Computed values

formula & space group & functional & interband part of Im ε(ω) at a photon energy of 0.5 eV & interband part of Im ε(ω) at a photon energy of 0.75 eV & interband part of Im ε(ω) at a photon energy of 1 eV & interband part of Im ε(ω) at a photon energy of 1.25 eV & interband part of Im ε(ω) at a photon energy of 1.5 eV & interband part of Im ε(ω) at a photon energy of 2 eV \\
\hline
BaPtCd2 & Cmcm, orthorhombic & r²SCAN & 37 & 35 & 33 & 22 & 15 & 17 \\